{"formula": "WFeZn2O6", "sg": "P1, no. 1", "xc": "r2SCAN+U and HSE06", "remark": "signs depend on the cell's orientation", "piezoelectric charge constant (d31) [pC/N]": -3.5, "piezoelectric charge constant (d32) [pC/N]": -3.7, "piezoelectric charge constant (d33) [pC/N]": 8.5, "piezoelectric charge constant (d34) [pC/N]": -3.6, "piezoelectric charge constant (d35) [pC/N]": -0.4, "piezoelectric charge constant (d36) [pC/N]": -1.3}
{"formula": "VSnCrO6", "sg": "P42nm, no. 102", "xc": "r2SCAN+U and HSE06", "remark": "signs depend on the cell's orientation", "piezoelectric charge constant (d15) [pC/N]": 7.4, "piezoelectric charge constant (d31) [pC/N]": 3.0, "piezoelectric charge constant (d33) [pC/N]": -2.4}
{"formula": "Al4MgS7", "sg": "Pmn21, no. 31", "xc": "r²SCAN", "remark": "signs depend on the cell's orientation", "piezoelectric charge constant (d15) [pC/N]": 19.4, "piezoelectric charge constant (d24) [pC/N]": 10.7, "piezoelectric charge constant (d31) [pC/N]": 3.4, "piezoelectric charge constant (d32) [pC/N]": 3.4, "piezoelectric charge constant (d33) [pC/N]": -1.4}
{"formula": "CoCuAs2O7", "sg": "P1, no. 1", "xc": "r2SCAN+U and HSE06", "remark": "signs depend on the cell's orientation", "piezoelectric charge constant (d11) [pC/N]": -7.2, "piezoelectric charge constant (d12) [pC/N]": 4.4, "piezoelectric charge constant (d13) [pC/N]": -3.3, "piezoelectric charge constant (d14) [pC/N]": 4.0, "piezoelectric charge constant (d15) [pC/N]": -14.8, "piezoelectric charge constant (d16) [pC/N]": 1.9}